Calculated properties

formula & symmetry & method & computed E$_g$ (direct) [eV] \\
\hline
CsGd2Ag3Se5 & Cmcm & HSE06 & 2.11 \\